DFT results

Compound & Space group & Theory & Magnitude of the Hf quadrupole coupling constant [MHz] & Highest NQR transition frequency for Hf [MHz] & Principal component of the electric field gradient at the nitrogen site [×10²¹ V/m²] & Electric field gradient asymmetry η at the nitrogen nucleus & Magnitude of the N quadrupole coupling constant [MHz] & Highest NQR transition frequency for N [MHz] \\
\hline
tetragonal MgHfN₂ (magnesium hafnium nitride) & #141 & r2SCAN & 527 & 113 & 0.82 & 0.83 & 0.404 & 0.387 \\